DFT results

Within r2SCAN+rVV10, a surface Al atom (bonded to 9 Al, and to Si of the adsorbate; 0.2 Å above the adsorbate-free surface's top heavy atom) beside reacted SiH2Cl2 (split into ClH2Si (on Al) and Cl (on Al)) on clean (111) surface of aluminum (surface concentration Γ = 0.91 nm⁻²) (remark: other products may be lower) is found to have a lower end of the Al–Al bond-length range of 2.84 Å, an upper end of the Al–Al bond-length range of 2.93 Å and an aluminum–silicon bond distance to the adsorbate of 2.48 Å.